Calculated properties

Task: estimate the HSE result for O on C's site in C [Fd-3m] (charge -1, spin 1/2, about Cs symmetry, nucleus: O with 2 C at 1.39 Å, part of the defect, 2.03 Å from the atom with the most spin).
Answer: ¹⁷O HFC principal value Aii (lowest in magnitude) -16.4 MHz, intermediate-magnitude principal value of the ¹⁷O hyperfine tensor -24.7 MHz, ¹⁷O A-tensor eigenvalue of largest magnitude -64.0 MHz and core-polarisation term of the isotropic ¹⁷O HFCC 14.7 MHz

Task: estimate the PBEsol + non-self-consistent spin-orbit coupling on rescaled r2SCAN geometries result for an unsupported (100) film with a thickness of 0.49 nm, made of PtAl [P213] (4 layers of atoms, each face ending in aluminum and platinum, cut 0.92 Å above the Al/Pt layer beneath).
Answer: Fermi-level DOS per atom 0.398 states/(eV atom)

Task: estimate the PBEsol ΔSCF on r2SCAN+rVV10 geometries result for an In atom (in C2H6In; bonded to 2 C, and to F of the surface) of reacted InMe3 (split into C2H6FIn (with F from the slab, with no bond to the surface) and CH3 (on Si)) on Si(100)-(2×1), with one F on each dimer atom (coverage 0.85 per nm²) (remark: not checked against measurements; other products may be lower).
Answer: In 3d5/2 chemical shift with respect to In bonded to 3 C in trimethylindium (TMI) vapor 0.55 eV

Task: estimate the rev-vdW-DF2 on r2SCAN+rVV10 geometries result for one He atom in Al2O3 in non-crystalline form (energetically preferred site in one glass model, centered 2.54 Å from the nearest atom of the unperturbed network, closest approach He–O at 2.58 Å) (remark: not checked against measurements; a learned potential made the glass).
Answer: incorporation energy E_inc (free-gas reference, negative means bound) 0.16 eV

Task: estimate the r²SCAN result for barium titanium oxide [P4mm] (tetragonal perovskite structure, in tension along [001], other stresses relaxed) (remark: in r2SCAN the structure is unstable, or nearly so, even before it's strained; the structure may change to another form before the highest stress).
Answer: volumetric strain at a tensile strain of 27.5% 15.1 %, volumetric strain at a tensile strain of 30% 16.3 %, volumetric strain at a tensile strain of 32.5% 17.6 %, volumetric strain at a tensile strain of 35% 18.9 %, volumetric strain at a tensile strain of 37.5% 20.3 % and volumetric strain at a tensile strain of 40% 21.6 %

Task: estimate the r2SCAN-D4//PBE0-D3(BJ) result for the gas-phase reaction SbH2Me → SbH2 + Me.
Answer: BDE at 298 K 217.9 kJ mol⁻¹

Task: estimate the rev-vdW-DF2 with HSE06 band edges result for Ge on P's site in zinc-blende BP [F-43m] (with the pure elements as reservoirs) (remark: not checked against measurements).
Answer: defect formation energy at mid-gap 1.87 eV and defect charge state q (EF at midgap) -1 e

Task: estimate the HSE06 on r2SCAN+rVV10 geometries result for AlN in the flat-layer P6_3/mmc-type hexagonal structure (planarity imposed), cation sites 6.25% occupied by Si and 2.08% vacant for charge neutrality (zero external stress, random alloy modelled by one Al44Si3N48 SQS) (remark: not checked against measurements).
Answer: E_VBM − E_VBM(wurtzite), aligned at the anions -0.25 eV and conduction band minimum relative to that of the wurtzite phase, anion-aligned 0.26 eV

Q: What does r²SCAN give for an O atom (bonded to 1 In and 2 Ga at 1.80 to 2.16 Å) in amorphous InGaZnO4 quenched at 270 K/ps (quenched, defect-free, sample ID 5) (remark: such values missed their lab check; a learned potential made the glass)?
A: The ¹⁷O quadrupole coupling C_Q (eQV_zz/h) is 4.62 MHz and the EFG tensor asymmetry is 0.81.

Task: estimate the r²SCAN result for an excess fluorine atom in a-Ta2N (one structural model, energetically preferred site, distances to Ta: 2.14, 2.16, 2.21 Å) (remark: a most stable site has a host atom moved to another place, and a lower one may have been missed; a learned potential made the glass).
Answer: lowest of the three local vibrational mode (LVM) frequencies of F in the frozen host 248 1/cm, middle of the three F normal-mode frequencies in a rigid host 341 1/cm and F vibrational frequency (frozen host, highest of three modes) 410 1/cm

Task: estimate the HSE result for Sc on Si's site in 4H-SiC [P63mc] (on the 2a site with 4 C neighbours at a mean 1.88 Å, with the pure elements as reservoirs) (remark: a hybrid suits this metal reservoir poorly; not checked against measurements).
Answer: defect formation energy at mid-gap 1.82 eV, defect charge state q (EF at midgap) -1 e, defect formation energy at the valence band maximum (q = 0) 2.95 eV and defect formation energy at the valence band maximum (q = -1) 3.39 eV

Task: estimate the DD-RSH-CAM result for an interstitial aluminum atom in tungstenite (tungsten disulphide) [P63/mmc].
Answer: Al–S nearest-neighbour bond length for charge +2 2.42 Å

Task: estimate the r2SCAN-D4/SMD//B3LYP-D4 with no outer waters result for the formation of [Mn(C2H4NO2)(H2O)4]⁺ from [Mn(H2O)6]²⁺ and C2H4NO2⁻ with release of 2 H2O in aqueous solution (ligand, in any protonation state: glycinate) (remark: the same calculation in ωB97M-V/SMD missed its lab check; the method's mean absolute error on like measurements is 8.8 log units).
Answer: log10 of the association constant at 25 °C 10.7

Q: What does optB88-vdW//rev-vdW-DF2 give for AlClI3(a) → AlClI2(a) + I(a) on IrAl(110)-Al/Ir (remark: the same calculation in rev-vdW-DF2 missed its lab check; a bond is so stretched that an adsorbate may be little more than its pieces; the saddle has no imaginary mode on a rigid slab; further bonds break past the saddle)?
A: The Ea from the adsorbed reactant is 0.01 eV.

Q: What does r²SCAN give for zirconium on the silicon site adjacent to nitrogen on the oxygen site in alpha-quartz silicon dioxide (charge +1, C1 symmetry, atom: the defect's N, with 1 O, 1 Si and 1 Zr as neighbours) (remark: the structure may be metastable in r2SCAN)?
A: The Einstein frequency along the stiffest axis (all other atoms fixed) is 873 1/cm, the middle principal Einstein frequency of the atom with the rest of the lattice held fixed is 685 1/cm and the Einstein wavenumber along the softest principal axis (all other atoms fixed) is 402 1/cm.

Task: estimate the HSE result for D022 NbPd3 [I4/mmm] (remark: not checked against measurements).
Answer: ρλ along the a axis at constant λ 12.6 ×10⁻¹⁶ Ω m², resistivity–mean free path product for transport along c, constant-λ approximation 22.1 ×10⁻¹⁶ Ω m² and (ρ₀λ)_avg, average over transport directions, constant mean free path 14.7 ×10⁻¹⁶ Ω m²

Q: What does transition-state theory on ωB97M-V//r2SCAN+rVV10 give for the reaction C6H11* + H2 → C6H12 + H* at a full inhibitor layer of 3-hexyne (bound by hexyne + H* → C6H11*; 2.5 per nm²) on a-HfO2 slab with 6.7 surface OH per nm² (in-plane cell area 1.19 nm², pressure of the gas 10 Pa) (remark: r2SCAN+rVV10 missed its lab check on layers' densities and losses; a higher saddle may lie on the way; one patch of a glass that a learned potential made; with estimated vibrations)?
A: The lg(r_net / s⁻¹) per site, competing pathways excluded, T = 150 °C is -34.6, the lg(r_net / s⁻¹) per site, competing pathways excluded, T = 250 °C is -27.4, the lg(r_net / s⁻¹) per site, competing pathways excluded, T = 350 °C is -22.5 and the lg(r_net / s⁻¹) per site, competing pathways excluded, T = 450 °C is -19.0.

Task: estimate the r2SCAN+rVV10 result for the reaction O-H* + Ru(EtCp)(dmpd) → O-Ru(dmpd)* + EtCpH (Ru(EtCp)(dmpd) = (2,4-dimethylpentadienyl)(ethylcyclopentadienyl)ruthenium) on β-Si3N4(0001) with 6.0 OH and 6.0 NH per nm² (1.50 nm² cell) (remark: the slab has a lower form).
Answer: QTAIM charge of the reacting O atom at the transition state -1.56 e, QTAIM charge of the reacting H atom at the transition state 0.14 e and QTAIM charge of the reacting Ru atom at the transition state 0.83 e

Q: What does HSE06 on r2SCAN+rVV10 geometries give for Si-doped polar orthorhombic (Pca2_1) HfO2 with Si on 3.12% of the cation sites and uncompensated vacancies on 3.12% of the O sites (0 GPa, one Hf31SiO62 quasirandom supercell, spatially uniform +P to −P switching, cross-plane oxygen motion through Pbcm)?
A: The theoretical band gap (at the transition state) is 2.15 eV.

Q: What does scalar-relativistic r2SCAN give for an isolated neutral Ni–Sb atom pair (lowest state found, repulsive part of V(R), classical collision of moving Ni with stationary Sb, lab-frame projectile energy) (remark: not checked against measurements)?
A: The Sn(E = 148 eV) is 281 eV Å², the Sn(E = 445 eV) is 544 eV Å², the Sn(E = 1482 eV) is 984 eV Å² and the Sn(E = 4446 eV) is 1570 eV Å².

Q: What does PBE0-D3(BJ)//ωB97X-D3(BJ) give for the gas-phase dissociative electron attachment e⁻ + Hdmap → CH3CH(CH2)OH⁻ + NMe2 (parent molecule: 1-dimethylamino-2-propanol) (remark: not checked against measurements)?
A: The thermochemical onset at 0 K is 2.79 eV.

Task: estimate the r²SCAN result for molybdenum solute at the Σ9 (114)[1-10] coincidence-site-lattice symmetric tilt boundary in bcc tungsten (on a W site at a distance of 2.0 Å from the grain boundary plane, 1 solute atom per 0.85 nm² of boundary) (remark: this method missed its lab check).
Answer: solute binding energy relative to a substitutional site in bulk W, negative if bound -0.14 eV

Q: What does r²SCAN give for wz-Zn0.67Mg0.33O with a cation-site Ca concentration of 8.33% (zero stress, one Zn28Mg16Ca4O48 special quasirandom structure (SQS), single-domain) (remark: not checked against measurements)?
A: The e33 is 1.56 C/m², the e31 is -0.62 C/m², the e15 is -0.44 C/m² and the effective piezoelectric stress coefficient e31,f of a clamped film is -1.59 C/m².

Q: What does r²SCAN give for an O atom (bonded to 3 In and 1 Zn; 3.90 Å from the defect) at interstitial H (charge -1; as H on metal; nearest metals In at 1.8 Å, In at 2.0 Å, In at 2.9 Å, In at 2.9 Å and In at 3.0 Å) in amorphous In-Zn oxide (In:Zn = 1:1) (remark: such values missed their lab check; a learned potential made the glass; usually not the lowest form at this charge)?
A: The ¹⁷O quadrupole coupling C_Q (eQV_zz/h) is 2.79 MHz and the EFG tensor asymmetry is 0.58.